DFT results

We ran r2SCAN on Ti5Ir4Cu (space group P4/mmm) and found that its unscreened plasma energy of free electrons is 4.71 eV, its least unscreened plasma energy over polarisations is 2.20 eV, its lowest plasmon is 12.69 eV, its sunlight absorbed by an opaque piece is 42 %, its daylight through a 10 nm film is 30 % and its width of hyperbolic range is 0.00 eV.

When C2H20CdN6O12S2 (space group P-1) is calculated with r²SCAN+rVV10, the mean Bader basin volume (Cd) is 14.7 Å³, the mean Bader basin volume (C) is 4.0 Å³, the mean Bader basin volume (O) is 16.6 Å³, the mean Bader basin volume (N) is 15.5 Å³, the mean Bader basin volume (H) is 2.3 Å³ and the mean Bader basin volume (S) is 3.6 Å³.